Simulation summary

| Crystal | Case | Functional | Remark | Infrared intensity (per cell, field normal to the surface) [km/mol] |
|---|---|---|---|---|
| hydroxyl-terminated monoclinic HfO2(-111) with 2.3 terminal and 2.3 bridged OH per nm² | band of the antisymmetric deformation of CH3 bonded to C (4 modes per cell) at the reacting site after the step O-H* + GaEt3 → O-GaEt2* + C2H6, cell area 1.3 nm² | rev-vdW-DF2 | not checked against measurements; the product may have lower forms | 8.1 |
| amorphous SiO2 with 4.1 OH per nm² | band of the symmetric Mo-Cl stretch of Cl bonded to Mo (one mode per cell) at the reacting site after the step O-H* + O-MoOCl3* → (O)2MoOCl2* + HCl (earlier: MoOCl4 binds at O-H and loses Cl as HCl), 1.5 nm² cell | PBEsol | not checked against measurements; one small patch, and a learned potential made the glass; another conformer than in r2SCAN+rVV10; the product may have lower forms; less sure, as it couples to atoms that were held | 8.2 |